DFT results

| crystal | case | functional | remark | computed first moment of the lowest minority-spin in-gap impurity band above the VBM [eV] | computed bottom of the lowest-lying minority-spin impurity band within the bandgap, relative to the VBM [eV] | computed minority-spin lowest impurity band in the gap, top above the valence band maximum [eV] | occupancy of the lowest minority-spin impurity band in the band gap [%] | share on Sn of the lowest minority-spin impurity band in the gap [%] | share of the lowest minority-spin intragap impurity band carried by the host atoms adjacent to the Sn dopant [%] |
|---|---|---|---|---|---|---|---|---|---|
| GaN (P63mc) with Sn on 6.25% of the N sites (2.7×10²¹ cm⁻³) | periodic array of neutral dopants, at the undoped r2SCAN lattice, no spin-orbit coupling | LAK on r2SCAN geometries | not checked against measurements | 1.13 | 0.58 | 1.40 | 100 | 36 | 31 |